Simulation summary

Crystal & Space group & Functional & Remark & Magnetic moment [μB/atom] \\
\hline
Ba3Cu3Sc4O12 & I4/mcm & r²SCAN+U & the magnetic order is undecided & 0.14 \\
Sr47Mg23Al2P48 & Pm & LAK & - & 0.00 \\
TiVSbO6 & Pca21 & r²SCAN+U & the magnetic order is undecided & 0.00 \\
Cd4Nb2O9 & P-3c1 & DFT (r2SCAN) & - & 0.00 \\
Pt4AlGe3 & Pmn21 & OFR2 & - & 0.00 \\
TlY2BiO7 & C2 & DFT (r2SCAN) & - & 0.00 \\
K3CuO2 & P41212 & DFT (r2SCAN) & - & 0.00 \\
SeO2 & P42/mbc & r²SCAN+rVV10 & - & 0.00 \\